AlCr5Se8 [F-43m]; r2SCAN; average partial charge on aluminum by Bader partitioning 2.20 e; average partial charge on chromium by Bader partitioning 1.20 e; average partial charge on selenium by Bader partitioning -1.03 e
NaPd4P2 [Cmmm]; r2SCAN; average partial charge on sodium by Bader partitioning 0.83 e; average partial charge on palladium by Bader partitioning -0.15 e; average partial charge on phosphorus by Bader partitioning -0.11 e
yttrium scandium selenide (YSc₆Se₈) [Fm-3m, cubic]; r2SCAN; average partial charge on yttrium by Bader partitioning 1.81 e; average partial charge on scandium by Bader partitioning 1.64 e; average partial charge on selenium by Bader partitioning -1.45 e
Ni2Cu3Al3 [P-1]; r2SCAN; average partial charge on nickel by Bader partitioning -1.45 e; average partial charge on copper by Bader partitioning -0.78 e; average partial charge on aluminum by Bader partitioning 1.74 e
NiRhPt₂ intermetallic [P4/mmm, tetragonal]; r2SCAN; average partial charge on nickel by Bader partitioning 0.48 e; average partial charge on rhodium by Bader partitioning 0.11 e; average partial charge on platinum by Bader partitioning -0.29 e
KLaSiSe₄ [P2₁, monoclinic]; r2SCAN+rVV10; average partial charge on potassium by Bader partitioning 0.84 e; average partial charge on lanthanum by Bader partitioning 1.87 e; average partial charge on silicon by Bader partitioning 2.26 e; average partial charge on selenium by Bader partitioning -1.24 e
C₁₂H₁₂FNO₃ [P-1, triclinic]; r2SCAN+rVV10; average partial charge on carbon by Bader partitioning 0.36 e; average partial charge on hydrogen by Bader partitioning 0.11 e; average partial charge on oxygen by Bader partitioning -1.20 e; average partial charge on nitrogen by Bader partitioning -1.36 e; average partial charge on fluorine by Bader partitioning -0.69 e
Cr₂RhPt₉ intermetallic [P4/mmm, tetragonal]; r2SCAN; average partial charge on chromium by Bader partitioning 1.19 e; average partial charge on rhodium by Bader partitioning 0.28 e; average partial charge on platinum by Bader partitioning -0.30 e
ICl₂ [P1, triclinic]; r2SCAN+rVV10; average partial charge on iodine by Bader partitioning 0.77 e; average partial charge on chlorine by Bader partitioning -0.39 e
BaGeF [R-3m, rhombohedral]; r2SCAN; average partial charge on barium by Bader partitioning 1.49 e; average partial charge on germanium by Bader partitioning -0.62 e; average partial charge on fluorine by Bader partitioning -0.87 e
MoZn₅Al₈ intermetallic [I-4m2, tetragonal]; r2SCAN; average partial charge on molybdenum by Bader partitioning -3.21 e; average partial charge on zinc by Bader partitioning -0.50 e; average partial charge on aluminum by Bader partitioning 0.72 e
Ca₃Mg₂Au₄ intermetallic [C2/m, monoclinic]; r2SCAN; average partial charge on calcium by Bader partitioning 1.42 e; average partial charge on magnesium by Bader partitioning 1.44 e; average partial charge on gold by Bader partitioning -1.78 e
Na₂Hg(CO₃)₂ [R-3, rhombohedral]; r2SCAN; average partial charge on sodium by Bader partitioning 0.89 e; average partial charge on mercury by Bader partitioning 1.22 e; average partial charge on carbon by Bader partitioning 2.35 e; average partial charge on oxygen by Bader partitioning -1.28 e
La₂Ir₄ZnSn₃ intermetallic [P-4m2, tetragonal]; r2SCAN; average partial charge on lanthanum by Bader partitioning 1.66 e; average partial charge on iridium by Bader partitioning -1.27 e; average partial charge on zinc by Bader partitioning 0.31 e; average partial charge on tin by Bader partitioning 0.48 e
Nb₂Fe₃Al intermetallic [P6₃/mmc, hexagonal]; r2SCAN; average partial charge on niobium by Bader partitioning 0.75 e; average partial charge on iron by Bader partitioning -0.91 e; average partial charge on aluminum by Bader partitioning 1.22 e
Ca₃Ag₆In₅ intermetallic [Immm, orthorhombic]; r2SCAN; average partial charge on calcium by Bader partitioning 1.41 e; average partial charge on silver by Bader partitioning -0.57 e; average partial charge on indium by Bader partitioning -0.16 e
Sr₃Pd₄Al₇ intermetallic [C2/m, monoclinic]; r2SCAN; average partial charge on strontium by Bader partitioning 1.35 e; average partial charge on palladium by Bader partitioning -2.44 e; average partial charge on aluminum by Bader partitioning 0.82 e
TiTaNiAu intermetallic [P4mm, tetragonal]; r2SCAN; average partial charge on titanium by Bader partitioning 1.29 e; average partial charge on tantalum by Bader partitioning 0.37 e; average partial charge on nickel by Bader partitioning -0.55 e; average partial charge on gold by Bader partitioning -1.11 e
barium niobium arsenide (BaNb₂As₂) [I4/mmm, tetragonal]; r2SCAN; average partial charge on barium by Bader partitioning 1.33 e; average partial charge on niobium by Bader partitioning 0.77 e; average partial charge on arsenic by Bader partitioning -1.43 e
Tl₆Br₃ClF₂ [C2/m, monoclinic]; r2SCAN+rVV10; average partial charge on thallium by Bader partitioning 0.72 e; average partial charge on bromine by Bader partitioning -0.65 e; average partial charge on chlorine by Bader partitioning -0.72 e; average partial charge on fluorine by Bader partitioning -0.83 e
thallium manganese indium chloride (TlMn₂In₂Cl₇) [C2/m, monoclinic]; r2SCAN+U+rVV10; average partial charge on thallium by Bader partitioning 0.80 e; average partial charge on manganese by Bader partitioning 1.46 e; average partial charge on indium by Bader partitioning 0.81 e; average partial charge on chlorine by Bader partitioning -0.76 e
CoMn(PO₄)₂ [P1, triclinic]; r2SCAN+U; average partial charge on cobalt by Bader partitioning 1.65 e; average partial charge on manganese by Bader partitioning 2.09 e; average partial charge on phosphorus by Bader partitioning 3.90 e; average partial charge on oxygen by Bader partitioning -1.44 e
C₃H₁₂Li₂N₆O₇S [C2/c, monoclinic]; r2SCAN+rVV10; average partial charge on lithium by Bader partitioning 0.91 e; average partial charge on carbon by Bader partitioning 2.02 e; average partial charge on oxygen by Bader partitioning -1.41 e; average partial charge on nitrogen by Bader partitioning -1.31 e; average partial charge on hydrogen by Bader partitioning 0.48 e; average partial charge on sulfur by Bader partitioning 4.09 e
Pb₃CdI₂Cl₆ [C2/m, monoclinic]; r2SCAN+rVV10; average partial charge on lead by Bader partitioning 1.23 e; average partial charge on cadmium by Bader partitioning 1.24 e; average partial charge on iodine by Bader partitioning -0.47 e; average partial charge on chlorine by Bader partitioning -0.66 e